Compound  Symmetry  System  Theory  Remark  Result
AlB4N5  #160  +2% biaxial strain parallel to (10-10)  PET-MAD-S 1.6 (machine-learned potential)  -  strain energy 13.36 meV/atom; mean in-plane normal stress in the tension-positive convention 15.16 GPa
Cd4S3Se  #156  -0.5% biaxial strain parallel to (0001)  PET-OMat-S (machine-learned potential)  -  strain energy 0.353 meV/atom; mean in-plane normal stress in the tension-positive convention -0.421 GPa
Co2AgCu  R3m  -1% biaxial strain in the (0001) plane  SevenNet-0 (machine-learned potential)  -  strain energy 3.077 meV/atom; mean in-plane normal stress in the tension-positive convention -3.946 GPa
tetradymite-type Sb2SeTe2  R-3m  +2% biaxial strain in the (0001) plane, other dimensions held  SevenNet-l3i5+D3(BJ) (machine-learned potential)  -  strain energy 6.563 meV/atom; mean in-plane normal stress in the tension-positive convention 1.690 GPa
cassiterite (O2Sn)  -  +1.6% axial strain in the [001] direction  rigid-ion Morse (force field)  -  strain energy 3.252 meV/atom; applied uniaxial stress (σ > 0 for tension) 5.423 GPa
ilmenite-type LiNbO3  -  +2.4% biaxial strain parallel to (10-10)  PET-OMAD-S (machine-learned potential)  -  strain energy 5.063 meV/atom; mean in-plane normal stress in the tension-positive convention 2.912 GPa
GeO8SiSn2  #5  -1.5% biaxial strain parallel to (001)  DFT (PBEsol)  -  strain energy 0.647 meV/atom; mean in-plane normal stress in the tension-positive convention -0.124 GPa
SrCaSi  Pnma  +2% biaxial strain in the (001) plane  PET-MAD-S 1.6 (machine-learned potential)  -  strain energy 5.073 meV/atom; mean in-plane normal stress in the tension-positive convention 1.303 GPa
As4Ga3In  #38  +3% biaxial strain parallel to (001)  DFT (PBEsol)  -  strain energy 11.94 meV/atom; mean in-plane normal stress in the tension-positive convention 2.642 GPa
CaClF  #129  +0.75% biaxial strain parallel to (001)  DFT-LDA  -  strain energy 0.516 meV/atom; mean in-plane normal stress in the tension-positive convention 0.705 GPa
GeO4Si  #65  +3% axial strain in the [010] direction  r²SCAN0  doubtful: it includes the strain energy of another functional's geometry  strain energy 21.05 meV/atom
Mo3S7SeW  #156  -1.5% axial strain in the [1-100] direction  PET-MAD-S 1.6+D3(BJ) (machine-learned potential)  -  strain energy 2.468 meV/atom; applied uniaxial stress (σ > 0 for tension) -3.100 GPa